DFT results

With r2SCAN+rVV10 on rev-vdW-DF2 geometries, we obtain for an ordered monolayer of the thiol C12H26S (R-SH → RS* + ½ H2, R = dodecyl) on bare WC(0001), ending in W (4.55 molecules per nm², 1 per cell) (remark: this kind of calculation missed its lab check; such changes were mostly too negative) a change in work function on coating of -2.55 eV.
Calculations on an ordered monolayer of the alkyne C20H38 (R-C≡CH → RCC* + ½ H2, R = octadecyl) on (111) face of bare aluminum (3.63 molecules per nm², 1 per cell) with BEEF-vdW on rev-vdW-DF2 geometries (remark: this kind of calculation missed its lab check; such changes were mostly too negative; a thicker slab binds a little more weakly) yield a change in work function on coating of -1.15 eV.